gamma-Nb4N3 (space group #139); DFT-r2SCAN; average volume per atom 11.9 Å³ per atom
SiOS (space group #5); DFT-r2SCAN; modulus of rigidity 14 GPa; Young modulus 30 GPa